First-principles data

BaSrTi2O6 (space group P4mm), -1.2% uniaxial strain along [100]
functional: DFT (PBE)
V/N: 12.8 Å³/atom

GePd$_{8}$Si$_{3}$ (space group Imm2), at p = 4 GPa
functional: DFT (PBEsol)
unit-cell edge length a: 3.806 Å
cell parameter along the b axis: 10.81 Å
cell length c: 8.137 Å
density: 10.00 g/cc
average nearest-neighbor distance: 2.454 Å
mean first-shell distance at the Pd site: 2.770 Å

BaCu3O4 (space group Cmmm), +2% biaxial strain in the (001) plane
functional: DFT-LDA
electronic DOS in a window of about ±0.2 eV centered on the Fermi energy: 0.394 states/eV per atom
average in-plane stress (σ$_{xx}$ + σ$_{yy}$)/2 (tensile > 0): 7.138 GPa

Ag$_{3}$ClS (space group R3)
functional: r2SCAN meta-GGA
electron effective mass: 0.25 mₑ

Zn6S5Se (space group P3m1), -2% biaxial strain in the (0001) plane
functional: DFT (PBEsol)
calculated minimum direct band gap: 1.504 eV

rubidium aluminum oxide (RbAlO$_{2}$) (space group Fd$\bar{3}$m)
functional: HSE06@PBE
calculated minimum direct band gap: 4.982 eV

Ge3SSeTe (space group P3m1, #156), in the Sn3SSeTe lattice
functional: r2SCAN meta-GGA
calculated VBM–CBM gap: 1.02 eV

thallium manganese vanadium oxide (TlMn$_{6}$VO$_{12}$) (space group C2/m)
functional: PBE+U
unit-cell edge length a: 10.75 Å
cell parameter along the b axis: 7.361 Å
cell length c: 7.628 Å
cell angle beta (conventional cell): 134.3 degrees

BaHf$_{4}$O$_{12}$PbSr$_{2}$ (space group I4/mmm), at p = 10 GPa
functional: DFT (PBE)
unit-cell edge length a: 5.786 Å
cell length c: 16.37 Å
density: 8.641 g/cc
average nearest-neighbor distance: 2.206 Å
shortest Hf nearest-neighbour distance: 2.029 Å
maximum first-shell bond length around hafnium: 2.063 Å

GeSi$_{9}$ (space group Cm), at p = 3 GPa
functional: DFT-LDA
remark: doubtful
electron effective mass: 0.26 mₑ

Pd6AlBi (space group P4/mmm), -1.5% uniaxial strain along [001], other dimensions held
functional: DFT (PBEsol)
average nearest-neighbor distance: 2.718 Å
shortest Bi nearest-neighbour distance: 2.805 Å
maximum first-shell bond length around bismuth: 2.865 Å

TaWN (space group P3m1), on the lattice of TaWC
functional: DFT (PBE)
product of resistivity and electron mean free path in the ab plane: 7.152 10⁻¹⁶ Ω m²
ρλ along the c-axis: 5.616 10⁻¹⁶ Ω m²